First-principles data

Compound & Space group & System & Method & Remark & Result \\
\hline
TiNiAl$_5$ & R3m & point defect Ta$_\text{Ti}$, substitution level 1/4 & AM05 & - & near-Fermi-level density of states (DOS, window half-width ≈ 0.4 eV) 0.510 states/eV per atom \\
CsCl-type CaPd & - & point defect N$_\text{i}^{×}$, 32-site supercell & DFT-PBEsol & - & near-Fermi-level density of states (DOS, window half-width ≈ 0.4 eV) 0.376 states/eV per atom \\
Mo4Cr & I4/m & neutral Mo-on-Cr antisite, 25-atom cell & DFT-HSE06 & - & near-Fermi-level density of states (DOS, window half-width ≈ 0.4 eV) 0.479 states/eV per atom \\
AsP$_3$ & R3m & - & DFT (LDA) & - & near-Fermi-level density of states (DOS, window half-width ≈ 0.4 eV) 0.207 states/eV per atom \\
Ir$_2$Co$_2$PtAl$_5$ & P$\bar{1}$ & - & DFT-HSE06 & - & near-Fermi-level density of states (DOS, window half-width ≈ 0.4 eV) 0.244 states/eV per atom \\
Sr3ScIn12 & P4/mmm & neutral Sr vacancy (site 1 of 2), 32-atom cell & DFT-r2SCAN & - & near-Fermi-level density of states (DOS, window half-width ≈ 0.4 eV) 0.496 states/eV per atom \\
Zr$_2$Fe$_3$Ni & P6$_3$/mmc & - & BEEF-vdW & doubtful & near-Fermi-level density of states (DOS, window half-width ≈ 0.4 eV) 1.000 states/eV per atom; largest local magnetic moment (spin contribution) 1.545 μB \\
indium monobismuthide (InBi) & P4/nmm & point defect Ge$_\text{In}$, substitution level 1/16 & HISS & - & near-Fermi-level density of states (DOS, window half-width ≈ 0.4 eV) 0.274 states/eV per atom \\